| compound | method | remark | pKa at 25 °C |
|---|---|---|---|
| reaction [Pt(OH)3(H2O)3]⁺(aq) ⇌ [Pt(OH)4(H2O)2](aq) + H⁺(aq) | r2SCAN-D4/SMD//B3LYP-D4 with 12 explicit outer waters | the same calculation in ωB97M-V/SMD missed its lab check; the method's mean absolute error on like measurements is 2.6 log units | 2.8 |